Simulation summary

* GeO₂ (space group Ama2): DFT (r2SCAN) vibrational Helmholtz free energy at 50 K 79 meV/atom, vibrational Helmholtz free energy at 100 K 77 meV/atom, vibrational Helmholtz free energy at 200 K 67 meV/atom, vibrational Helmholtz free energy at 298 K 50 meV/atom, vibrational Helmholtz free energy at 600 K -34 meV/atom, vibrational Helmholtz free energy at 1000 K -199 meV/atom
* MnPSe₃ (space group C2/m): r2SCAN+rVV10 vibrational Helmholtz free energy at 50 K 34 meV/atom, vibrational Helmholtz free energy at 100 K 29 meV/atom, vibrational Helmholtz free energy at 200 K 9 meV/atom, vibrational Helmholtz free energy at 298 K -22 meV/atom, vibrational Helmholtz free energy at 600 K -159 meV/atom, vibrational Helmholtz free energy at 1000 K -399 meV/atom
* cubic spinel In₅CuS₈: DFT (r2SCAN) vibrational Helmholtz free energy at 50 K 35 meV/atom, vibrational Helmholtz free energy at 100 K 31 meV/atom, vibrational Helmholtz free energy at 200 K 13 meV/atom, vibrational Helmholtz free energy at 298 K -16 meV/atom, vibrational Helmholtz free energy at 600 K -145 meV/atom, vibrational Helmholtz free energy at 1000 K -376 meV/atom
* pyrochlore Ti₂Tb₂O₇: DFT (r2SCAN) vibrational Helmholtz free energy at 50 K 62 meV/atom, vibrational Helmholtz free energy at 100 K 60 meV/atom, vibrational Helmholtz free energy at 200 K 49 meV/atom, vibrational Helmholtz free energy at 298 K 30 meV/atom, vibrational Helmholtz free energy at 600 K -65 meV/atom, vibrational Helmholtz free energy at 1000 K -246 meV/atom
* MoSnCa₂O₆ (space group P2₁/c): DFT (r2SCAN) vibrational Helmholtz free energy at 50 K 62 meV/atom, vibrational Helmholtz free energy at 100 K 61 meV/atom, vibrational Helmholtz free energy at 200 K 52 meV/atom, vibrational Helmholtz free energy at 298 K 36 meV/atom, vibrational Helmholtz free energy at 600 K -51 meV/atom, vibrational Helmholtz free energy at 1000 K -223 meV/atom
* Cr₂Y₂C₃ (space group C2/m): DFT (r2SCAN) vibrational Helmholtz free energy at 50 K 64 meV/atom, vibrational Helmholtz free energy at 100 K 62 meV/atom, vibrational Helmholtz free energy at 200 K 53 meV/atom, vibrational Helmholtz free energy at 298 K 37 meV/atom, vibrational Helmholtz free energy at 600 K -50 meV/atom, vibrational Helmholtz free energy at 1000 K -222 meV/atom
* Bi₆SeO₁₂ (space group R-3): DFT (r2SCAN) vibrational Helmholtz free energy at 50 K 51 meV/atom, vibrational Helmholtz free energy at 100 K 48 meV/atom, vibrational Helmholtz free energy at 200 K 33 meV/atom, vibrational Helmholtz free energy at 298 K 9 meV/atom, vibrational Helmholtz free energy at 600 K -101 meV/atom, vibrational Helmholtz free energy at 1000 K -305 meV/atom
* NaBaIrH6 (space group F-43m): DFT (r2SCAN) vibrational Helmholtz free energy at 50 K 144 meV/atom, vibrational Helmholtz free energy at 100 K 141 meV/atom, vibrational Helmholtz free energy at 200 K 130 meV/atom, vibrational Helmholtz free energy at 298 K 115 meV/atom, vibrational Helmholtz free energy at 600 K 43 meV/atom, vibrational Helmholtz free energy at 1000 K -96 meV/atom
* GaInSeS₂ (space group Cmc2₁): r2SCAN+rVV10 vibrational Helmholtz free energy at 50 K 34 meV/atom, vibrational Helmholtz free energy at 100 K 30 meV/atom, vibrational Helmholtz free energy at 200 K 11 meV/atom, vibrational Helmholtz free energy at 298 K -18 meV/atom, vibrational Helmholtz free energy at 600 K -149 meV/atom, vibrational Helmholtz free energy at 1000 K -382 meV/atom
* FeZnCu₄Ge₂S₈ (space group Amm2): DFT (r2SCAN) vibrational Helmholtz free energy at 50 K 39 meV/atom, vibrational Helmholtz free energy at 100 K 36 meV/atom, vibrational Helmholtz free energy at 200 K 20 meV/atom, vibrational Helmholtz free energy at 298 K -6 meV/atom, vibrational Helmholtz free energy at 600 K -127 meV/atom, vibrational Helmholtz free energy at 1000 K -346 meV/atom
* double perovskite RuErSr₂O₆: DFT (r2SCAN) vibrational Helmholtz free energy at 50 K 57 meV/atom, vibrational Helmholtz free energy at 100 K 54 meV/atom, vibrational Helmholtz free energy at 200 K 43 meV/atom, vibrational Helmholtz free energy at 298 K 23 meV/atom, vibrational Helmholtz free energy at 600 K -76 meV/atom, vibrational Helmholtz free energy at 1000 K -265 meV/atom
* VLiCl₄ (space group P-1): r2SCAN+U+rVV10 vibrational Helmholtz free energy at 50 K 39 meV/atom, vibrational Helmholtz free energy at 100 K 36 meV/atom, vibrational Helmholtz free energy at 200 K 21 meV/atom, vibrational Helmholtz free energy at 298 K -4 meV/atom, vibrational Helmholtz free energy at 600 K -123 meV/atom, vibrational Helmholtz free energy at 1000 K -340 meV/atom
* Y₄CaSi₃O₁₃ (space group P6₃): DFT (r2SCAN) vibrational Helmholtz free energy at 50 K 78 meV/atom, vibrational Helmholtz free energy at 100 K 77 meV/atom, vibrational Helmholtz free energy at 200 K 69 meV/atom, vibrational Helmholtz free energy at 298 K 54 meV/atom, vibrational Helmholtz free energy at 600 K -26 meV/atom, vibrational Helmholtz free energy at 1000 K -186 meV/atom
* Al₄Pt₄Ba₃ (space group Cmcm): DFT (r2SCAN) vibrational Helmholtz free energy at 50 K 25 meV/atom, vibrational Helmholtz free energy at 100 K 18 meV/atom, vibrational Helmholtz free energy at 200 K -8 meV/atom, vibrational Helmholtz free energy at 298 K -46 meV/atom, vibrational Helmholtz free energy at 600 K -204 meV/atom, vibrational Helmholtz free energy at 1000 K -474 meV/atom
* Eu(CH₃ON)₂(HCO₂)₃ (space group C2): DFT (r2SCAN) vibrational Helmholtz free energy at 50 K 182 meV/atom, vibrational Helmholtz free energy at 100 K 180 meV/atom, vibrational Helmholtz free energy at 200 K 171 meV/atom, vibrational Helmholtz free energy at 298 K 157 meV/atom, vibrational Helmholtz free energy at 600 K 91 meV/atom, vibrational Helmholtz free energy at 1000 K -38 meV/atom
* TaGaMnO₆ (space group P4₂nm): r2SCAN+U vibrational Helmholtz free energy at 50 K 74 meV/atom, vibrational Helmholtz free energy at 100 K 73 meV/atom, vibrational Helmholtz free energy at 200 K 66 meV/atom, vibrational Helmholtz free energy at 298 K 52 meV/atom, vibrational Helmholtz free energy at 600 K -24 meV/atom, vibrational Helmholtz free energy at 1000 K -179 meV/atom
* wurtzite-stannite SnCdCu₂S₄: DFT (r2SCAN) vibrational Helmholtz free energy at 50 K 34 meV/atom, vibrational Helmholtz free energy at 100 K 29 meV/atom, vibrational Helmholtz free energy at 200 K 9 meV/atom, vibrational Helmholtz free energy at 298 K -21 meV/atom, vibrational Helmholtz free energy at 600 K -155 meV/atom, vibrational Helmholtz free energy at 1000 K -392 meV/atom
* Bi₂Au₃K₂Fr (space group R-3m): r2SCAN+rVV10 vibrational Helmholtz free energy at 50 K 10 meV/atom, vibrational Helmholtz free energy at 100 K -2 meV/atom, vibrational Helmholtz free energy at 200 K -43 meV/atom, vibrational Helmholtz free energy at 298 K -96 meV/atom, vibrational Helmholtz free energy at 600 K -302 meV/atom, vibrational Helmholtz free energy at 1000 K -635 meV/atom
* Mg₂SeS (space group I-42d): DFT (r2SCAN) vibrational Helmholtz free energy at 50 K 40 meV/atom, vibrational Helmholtz free energy at 100 K 38 meV/atom, vibrational Helmholtz free energy at 200 K 22 meV/atom, vibrational Helmholtz free energy at 298 K -3 meV/atom, vibrational Helmholtz free energy at 600 K -120 meV/atom, vibrational Helmholtz free energy at 1000 K -335 meV/atom
* CrSrTeO₆ (space group P-31c): DFT (r2SCAN) vibrational Helmholtz free energy at 50 K 71 meV/atom, vibrational Helmholtz free energy at 100 K 70 meV/atom, vibrational Helmholtz free energy at 200 K 61 meV/atom, vibrational Helmholtz free energy at 298 K 45 meV/atom, vibrational Helmholtz free energy at 600 K -39 meV/atom, vibrational Helmholtz free energy at 1000 K -204 meV/atom
* GaNa₂KO₃ (space group Pnma): DFT (r2SCAN) vibrational Helmholtz free energy at 50 K 51 meV/atom, vibrational Helmholtz free energy at 100 K 48 meV/atom, vibrational Helmholtz free energy at 200 K 35 meV/atom, vibrational Helmholtz free energy at 298 K 13 meV/atom, vibrational Helmholtz free energy at 600 K -93 meV/atom, vibrational Helmholtz free energy at 1000 K -292 meV/atom
* VNbO₄ (space group P2₁/c): r2SCAN+U vibrational Helmholtz free energy at 50 K 70 meV/atom, vibrational Helmholtz free energy at 100 K 69 meV/atom, vibrational Helmholtz free energy at 200 K 62 meV/atom, vibrational Helmholtz free energy at 298 K 48 meV/atom, vibrational Helmholtz free energy at 600 K -29 meV/atom, vibrational Helmholtz free energy at 1000 K -187 meV/atom
* rock-salt AlN: DFT (r2SCAN) vibrational Helmholtz free energy at 50 K 93 meV/atom, vibrational Helmholtz free energy at 100 K 93 meV/atom, vibrational Helmholtz free energy at 200 K 90 meV/atom, vibrational Helmholtz free energy at 298 K 83 meV/atom, vibrational Helmholtz free energy at 600 K 29 meV/atom, vibrational Helmholtz free energy at 1000 K -95 meV/atom
* Sr2Ag2SbP (space group P-6m2): r2SCAN+rVV10 vibrational Helmholtz free energy at 50 K 21 meV/atom, vibrational Helmholtz free energy at 100 K 14 meV/atom, vibrational Helmholtz free energy at 200 K -13 meV/atom, vibrational Helmholtz free energy at 298 K -52 meV/atom, vibrational Helmholtz free energy at 600 K -215 meV/atom, vibrational Helmholtz free energy at 1000 K -490 meV/atom
* L10 MnIr (space group P4/mmm): DFT (r2SCAN) vibrational Helmholtz free energy at 50 K 33 meV/atom, vibrational Helmholtz free energy at 100 K 30 meV/atom, vibrational Helmholtz free energy at 200 K 14 meV/atom, vibrational Helmholtz free energy at 298 K -14 meV/atom, vibrational Helmholtz free energy at 600 K -140 meV/atom, vibrational Helmholtz free energy at 1000 K -367 meV/atom
* SnBi₁₂O₂₀ (space group I23): DFT (r2SCAN) vibrational Helmholtz free energy at 50 K 48 meV/atom, vibrational Helmholtz free energy at 100 K 44 meV/atom, vibrational Helmholtz free energy at 200 K 27 meV/atom, vibrational Helmholtz free energy at 298 K 2 meV/atom, vibrational Helmholtz free energy at 600 K -117 meV/atom, vibrational Helmholtz free energy at 1000 K -330 meV/atom
* RhNaRb₂Cl₆ (space group P-3m1): r2SCAN+rVV10 vibrational Helmholtz free energy at 50 K 28 meV/atom, vibrational Helmholtz free energy at 100 K 23 meV/atom, vibrational Helmholtz free energy at 200 K 0.0 meV/atom, vibrational Helmholtz free energy at 298 K -33 meV/atom, vibrational Helmholtz free energy at 600 K -180 meV/atom, vibrational Helmholtz free energy at 1000 K -433 meV/atom
* ZrCrSbO₆ (space group P4₂nm): r2SCAN+U vibrational Helmholtz free energy at 50 K 73 meV/atom, vibrational Helmholtz free energy at 100 K 72 meV/atom, vibrational Helmholtz free energy at 200 K 66 meV/atom, vibrational Helmholtz free energy at 298 K 52 meV/atom, vibrational Helmholtz free energy at 600 K -24 meV/atom, vibrational Helmholtz free energy at 1000 K -179 meV/atom
* CsCoCl3 (space group P63/mmc): r2SCAN+U+rVV10 vibrational Helmholtz free energy at 50 K 25 meV/atom, vibrational Helmholtz free energy at 100 K 20 meV/atom, vibrational Helmholtz free energy at 200 K -4 meV/atom, vibrational Helmholtz free energy at 298 K -40 meV/atom, vibrational Helmholtz free energy at 600 K -191 meV/atom, vibrational Helmholtz free energy at 1000 K -452 meV/atom
* CaMg5Se6 (space group C2/m): DFT (r2SCAN) vibrational Helmholtz free energy at 50 K 30 meV/atom, vibrational Helmholtz free energy at 100 K 26 meV/atom, vibrational Helmholtz free energy at 200 K 8 meV/atom, vibrational Helmholtz free energy at 298 K -22 meV/atom, vibrational Helmholtz free energy at 600 K -157 meV/atom, vibrational Helmholtz free energy at 1000 K -394 meV/atom
* TiZnCu₂S₄ (space group I-42m): DFT (r2SCAN) vibrational Helmholtz free energy at 50 K 39 meV/atom, vibrational Helmholtz free energy at 100 K 35 meV/atom, vibrational Helmholtz free energy at 200 K 18 meV/atom, vibrational Helmholtz free energy at 298 K -9 meV/atom, vibrational Helmholtz free energy at 600 K -133 meV/atom, vibrational Helmholtz free energy at 1000 K -356 meV/atom
* InLaCa₂Se₄ (space group P2/m): r2SCAN+rVV10 vibrational Helmholtz free energy at 50 K 21 meV/atom, vibrational Helmholtz free energy at 100 K 15 meV/atom, vibrational Helmholtz free energy at 200 K -10 meV/atom, vibrational Helmholtz free energy at 298 K -47 meV/atom, vibrational Helmholtz free energy at 600 K -206 meV/atom, vibrational Helmholtz free energy at 1000 K -476 meV/atom